First-principles data

Mg<sub>2</sub>SnZnO<sub>4</sub> in Pm, Bi<sub>Sn</sub> center, 1 out of 4 by DFT-LDA -> theoretical widest gap near the Fermi level 1.054 eV, theoretical gap between filled and empty levels 0.000 eV
AuTlSb in Pna21, Ag substituting for Tl (site 2 of 2), 1 in 8 by GGA-PBEsol -> substitution energy 0.7 eV
ScAg<sub>2</sub>Zn(110) surface in P4mm, film thickness 4.7 Å by HSE -> theoretical band gap 0.0 eV
TaIrSi(001) surface in Pnma, film thickness 7.3 Å by PET-MAD-S 1.6 (machine-learned potential) -> surface energy 2.9 J/m2
ordered Hf<sub>0.2</sub>Ti<sub>0.8</sub>C(110) surface in I4/mmm, film thickness 8.7 Å by OFR2 (remark: doubtful: it includes the strain energy of another functional's geometry) -> surface energy 1.8 J/m2
Hf<sub>3</sub>S<sub>3</sub>Se<sub>2</sub>Te in R3 by rVV10 -> elastic constant C13 10.43 GPa, elastic constant C33 38.60 GPa, elastic constant C44 9.47 GPa, Poisson's ratio (Hill average) 0.238
NbNiSi in P4/nmm by MACE-MPA-0 (machine-learned potential) -> elastic constant C44 105.1 GPa, Poisson's ratio (Hill average) 0.298, longitudinal speed of sound in a polycrystal 6.828 km/s, transverse speed of sound in a polycrystal 3.662 km/s, elastic Debye temperature 508.2 K
Na<sub>2</sub>TiO<sub>3</sub>, slab model of the (001) surface, thickness ~8 Å, Li replacing the outermost Na atoms by HSEsol -> electron affinity 2.1 eV
Z-phase TaCrN(110) surface in P4/nmm, film thickness 8.5 Å by GGA-PBEsol -> surface energy 2.4 J/m2
CsRb2IrO4 in I-4m2, N substituting for O, 1 in 16 by GW (G0W0@r²SCAN) -> theoretical widest gap near the Fermi level 2.251 eV, theoretical gap between filled and empty levels 2.251 eV
rutile germanium oxide in P4<sub>2</sub>/mnm, Se<sub>O</sub> center, 1 out of 32 by HSE -> lattice constant a 4.490 Å, lattice constant c 2.880 Å, mean distance from the doped site to its 3 nearest neighbours 2.234 Å, change in volume per atom 4.370 %
Ca<sub>5</sub>Zn<sub>4</sub>Ge(110) surface in P4/mmm, film thickness 5.1 Å by HSEsol -> work function 2.8 eV